monoclinic Cd2AgCuBa2S5 in Cm, no. 8 by r2SCANh+SOC -> computed band gap Eg 2.02 eV
Al2O3 in R3m by HSE06 -> computed band gap Eg 6.06 eV [measured: Al2O3 (phase not stated): band gap = 8.85 eV (perpendicular orientation)]